Sn3MoSe8, 2D slab; DFT (LDA) (remark: not the ground state); vacuum work function 5.5 eV
CsIrS2 (P63/mmc); HISS; effective mass of electrons 0.37 mₑ
Pu2C3-type yttrium sesquicarbide, -3% [110] uniaxial strain; DFT-r2SCAN; calculated density 5.114 g/cc; average nearest-neighbor distance 1.784 angstrom; distance from yttrium to the furthest atom in its first coordination sphere 3.117 angstrom; strain averaged over the two transverse directions 1.121 % [lab value: Y2C3 (Pu2C3 type, I-43d): density 5.09 g/cm³ (X-ray density; prepared at 70 kbar, 1300 C, X-ray diffraction)]
Au4TeSeS6 (P1); WC (remark: doubtful: it includes the strain energy of another functional's geometry); formation enthalpy 0.2 eV per atom
C18H18Br2N2O2 (P-1), at 2 GPa; HSE06+D3(BJ); calculated direct band gap 4.321 eV; direction-averaged hole mass mh (harmonic mean) 2.012 mₑ
V2NbSi (Ama2); r2SCAN+SOC; calculated band-gap energy 0.0 eV
Al2NiCo2Ru (P3m1), at a pressure of 7.5 GPa; PBEsol+DMFT; maximum long-time d-shell magnetic moment in the paramagnetic phase 0.324 Bohr magnetons; max. instantaneous d moment 1.425 Bohr magnetons; quasiparticle mass renormalisation 1.584
wurtzite tin carbide; WC (remark: doubtful: it includes the strain energy of another functional's geometry); relative energy E_rel (reference: R3m structure) -0.55 meV atom⁻¹
HfCr3Al2C2 (P3m1); PBEsol+DMFT; maximum long-time d-shell magnetic moment in the paramagnetic phase 0.537 Bohr magnetons; max. instantaneous d moment 1.994 Bohr magnetons; quasiparticle mass renormalisation 1.391
Rh3Co4Ni (Pm), +4.5% shear strain between [100] and [010]; DFT-PBEsol; average nearest-neighbor distance 2.445 angstrom; min. Rh–1NN distance 2.487 angstrom; distance from rhodium to the furthest atom in its first coordination sphere 2.645 angstrom
Ga2AlIn3P3Sb3 (P31m), lattice parameters set to In3AlGa2As3Sb3 values; DFT-r2SCAN; stiffness matrix element C44 25.72 GPa; Poisson's ratio from the Hill-averaged bulk and shear moduli 0.224; longitudinal sound velocity vl (polycrystalline) 4.386 km s⁻¹; isotropic aggregate VS 2.617 km s⁻¹; θD^el 281.4 K
ZnAu6Nb (P4/mmm); DFT-PBEsol (remark: without LO-TO splitting); highest Γ-point phonon frequency 162 cm^-1
SrPt4Sb6 (C2/c); MACE-MPA-0 (machine-learned potential); minimum optical phonon frequency ω_min at the Γ point (imaginary modes negative) 30.73 cm^-1
SnHfZrS6 (P3m1); BEEF-vdW; direction-averaged hole mass mh (harmonic mean) 0.429 mₑ; shear modulus (VRH average) 16.97 GPa; Young's modulus (Voigt–Reuss–Hill average) 42.08 GPa; stiffness matrix element C11 120.0 GPa; stiffness matrix element C12 24.70 GPa
Zn3MgSe4 (P-43m); r2SCAN+SOC; effective mass of electrons 0.15 mₑ
HfBaP2 (R-3m); DFT-HSE06; density of states within about 0.2 eV of the Fermi energy 0.086 states/eV per atom; shear modulus (VRH average) 49.69 GPa; Young's modulus (Voigt–Reuss–Hill average) 122.7 GPa; stiffness matrix element C11 132.6 GPa; stiffness matrix element C12 36.35 GPa; stiffness matrix element C13 50.80 GPa
Sc6AsN5 (P31m), (0001) plane strained biaxially by -0.5%; PET-MAD-S 1.6 (machine-learned potential); volume per atom 16 Å3/atom
Co3TaSi5 (I-4m2); SCAN+rVV10; density of states within about 0.2 eV of the Fermi energy 0.287 states/eV per atom
In2Rh (Fm-3m); DFT-PBEsol; volume per atom 21 Å3/atom
SnMg2Si2O8 (C2/m); OFR2; effective mass of electrons 0.39 mₑ
Ba6Bi3N2 (I4/mmm), +2% uniaxial strain along [110]; PET-MAD-S 1.6 (machine-learned potential); volume per atom 38 Å3/atom
SnGe3Te4 (R-3m); DFT-PBEsol; volume per atom 27 Å3/atom
Mn2CSb (P63/mmc); OFR2; density of states within about 0.2 eV of the Fermi energy 0.481 states/eV per atom; spin polarisation of the electronic states near the Fermi level -16.49 %; largest on-site spin moment 2.486 Bohr magnetons
ZnHg2Mg2Te5 (I-4m2), (001) plane strained biaxially by -1%; DFT-PBEsol; effective mass of electrons 0.06 mₑ
Mg2SnF6 (P-62m); DFT-PBEsol (remark: without LO-TO splitting); highest Γ-point phonon frequency 455 cm^-1
SnZnPb2S4 (R-3m); DFT-HSE06; volume per atom 23 Å3/atom
GaAlN2 (Cm), +1.5% biaxial strain in the (100) plane, other dimensions held; DFT-r2SCAN; direction-averaged hole mass mh (harmonic mean) 0.561 mₑ; strain energy Es 7.465 meV atom⁻¹; average in-plane normal stress (+ tensile, − compressive) 7.342 GPa
Ga3In2P4As (Cm), +2% [100] uniaxial strain; DFT-r2SCAN; calculated band-gap energy 1.1 eV
Fe3Co4Sn2 (P-3m1); PBEsol+DMFT; maximum long-time d-shell magnetic moment in the paramagnetic phase 2.589 Bohr magnetons; max. instantaneous d moment 2.771 Bohr magnetons
gamma-tellurium dioxide, shear strain of +4.5% between the [010] and [100] directions; DFT-HSE06; average nearest-neighbor distance 1.862 angstrom; min. Te–1NN distance 1.849 angstrom; distance from tellurium to the furthest atom in its first coordination sphere 2.150 angstrom
AlAgBaF6 (P312); HSE06+BSE; Eb^exc of the direct-exciton ground state 2.450 eV; reflectance R at λ = 589 nm 4.419 %; refractive index at 589 nm 1.532
Sn4Zr5 (P63/mcm); DFT-r2SCAN; formation enthalpy -0.7 eV per atom